Calculated properties

DSH gives the neutral V_Br defect (1-fold site) in NbOBr₃ [P4̄2₁m, No. 113] (40-atom simulation cell) (remark: doubtful) a computed widest gap near the Fermi level of 2.062 eV.

DFT (r2SCAN) predicts that a neutral Mo-on-Zr antisite in ZrNbMo [Imma] (36-atom cell, from the pure elements) has a formation energy of 1.05 eV.

hybrid DFT (HSE06) gives the neutral Ba_Na defect in Na₃Ba₃AsSb₂ [P6̄2m, No. 189] (27-atom supercell, elemental reference states) (remark: doubtful: it includes the strain energy of another functional's geometry) a formation energy of 0.55 eV.

PET-OMat-S (machine-learned potential) predicts that the neutral V_Hf defect (site 1 of 2) in Hf₄MoC₃N₂ [R3̄m, No. 166] (30-atom supercell, elemental reference states) has a formation energy of 5.02 eV.

DFT (r2SCAN) predicts that the Ag_Ir defect in IrAl₆Si₂ [P31m, No. 157] (on 1 of 6 sublattice sites) has a substitution energy of 3.41 eV.

PET-OMat-S (machine-learned potential) gives VPt₅Ni₆ [Immm, No. 71] a shear modulus (Hill average) of 84.68 GPa, a Young's modulus (Hill average) of 224.7 GPa, a Poisson's ratio (Hill average) of 0.327, a longitudinal speed of sound in a polycrystal of 4.739 km/s, a transverse speed of sound in a polycrystal of 2.405 km/s and an elastic Debye temperature of 341.0 K.

DFT (r2SCAN) gives ordered Cd₀.₅Zn₀.₅GeO₃(001) [C2/c, No. 15] (5.3 Å slab) an ionization potential of 7.21 eV.

HSEsol gives ZnIn₂SiN₄ [Fmm2, No. 42] a computed band gap of 2.08 eV.